{"compound": "Ge₅SiN₈", "space_group": "F-43m", "system": "biaxially strained by -2% in the (001) plane", "method": "DFT-PBE", "remark": "doubtful", "hole mass (harmonic mean over directions) [m_e]": 0.695, "energy relative to the unstrained cell [meV/atom]": 10.97}
{"compound": "Ba4MgZnAs4", "space_group": "I222", "system": "-2.25% biaxial strain in the (001) plane", "method": "DFT-PBE", "hole mass (harmonic mean over directions) [m_e]": 0.488, "energy relative to the unstrained cell [meV/atom]": 8.059, "mean in-plane stress, positive in tension [GPa]": -1.831}
{"compound": "Pb₃SnTi₂O₉", "space_group": "Cmmm", "method": "DFT-r2SCAN", "remark": "doubtful", "hole mass (harmonic mean over directions) [m_e]": 0.534}
{"compound": "Cd₃SeTe₂", "space_group": "Cm", "method": "DFT-PBEsol", "remark": "doubtful: the differences between the cells may be largely numerical noise or rounding", "hole mass (harmonic mean over directions) [m_e]": 0.125}
{"compound": "Pb₅SSe₄", "space_group": "R3m", "method": "DFT-PBEsol", "hole mass (harmonic mean over directions) [m_e]": 0.530}
{"compound": "SrSc2ZrO6", "space_group": "P4/mmm", "method": "DFT-PBEsol", "remark": "doubtful", "hole mass (harmonic mean over directions) [m_e]": 0.912}
{"compound": "BaSrHfZrO₆", "space_group": "P2/m", "system": "4 GPa", "method": "DFT (LDA)", "hole mass (harmonic mean over directions) [m_e]": 1.206}
{"compound": "CsAsI₄", "space_group": "Cmmm", "method": "DFT-PBEsol", "remark": "doubtful", "hole mass (harmonic mean over directions) [m_e]": 0.899}
{"compound": "MgCdZnS3", "space_group": "P3m1", "method": "DFT-PBE", "remark": "doubtful", "hole mass (harmonic mean over directions) [m_e]": 0.661}
{"compound": "wurtzite magnesia", "system": "shear strain of +5.4% between the [1-100] and [0001] directions", "method": "DFT-PBE", "hole mass (harmonic mean over directions) [m_e]": 1.036, "energy relative to the unstrained cell [meV/atom]": 6.487, "shear stress [GPa]": 3.162}
{"compound": "cesium scandium molybdate", "space_group": "P-3m1", "system": "[1-100] axis strained uniaxially by +0.5%", "method": "DFT-r2SCAN", "remark": "doubtful", "hole mass (harmonic mean over directions) [m_e]": 3.518}
{"compound": "Mg₂CdZn₃O₆", "space_group": "Cm", "system": "[001] axis strained uniaxially by -0.75%", "method": "DFT-PBEsol", "remark": "doubtful: two programs disagree under PBEsol", "hole mass (harmonic mean over directions) [m_e]": 0.777}